{"formula": "rhombohedral ZnCrF6", "sg": "R-3, #148", "xc": "r2SCAN+U", "energy above hull [meV/atom]": 0.0, "density [g/cm³]": 4.02}
{"formula": "trigonal CaAl2C2", "sg": "P-3m1, #164", "xc": "hybrid DFT (HSE06)", "electronic permittivity": 7.49, "refractive index": 2.74, "birefringence": 0.125, "reflectance below the gap": 0.216, "electronic polarisability [Å³ per formula unit]": 10.6}